LaRh<sub>2</sub> in P6<sub>3</sub>/mmc, No. 194 was studied in HSE06, where its D(E) averaged from about 0.4 eV below to about 0.4 eV above E<sub>F</sub> equals 0.502 states/eV per atom.

Within r²SCAN+D3(BJ)-ATM, the point defect N<sub>i</sub><sup>0</sup> in Ti<sub>2</sub>ZnO in P2<sub>1</sub>/m, No. 11 (supercell size: 32 atoms) is found to have a D(E) averaged from about 0.4 eV below to about 0.4 eV above E<sub>F</sub> of 0.610 states/eV per atom.

Within HSE06, Mo<sub>2</sub>Rh<sub>5</sub>Co in Amm2, No. 38 is found to have a D(E) averaged from about 0.4 eV below to about 0.4 eV above E<sub>F</sub> of 0.470 states/eV per atom, a spin polarisation near the Fermi level of 6.18 % and a largest single-site spin moment (m<sub>max</sub>) of 2.224 Bohr magnetons.

Within HISS, La<sub>6</sub>CO<sub>5</sub> in C2/m, No. 12 is found to have a D(E) averaged from about 0.4 eV below to about 0.4 eV above E<sub>F</sub> of 0.289 states/eV per atom.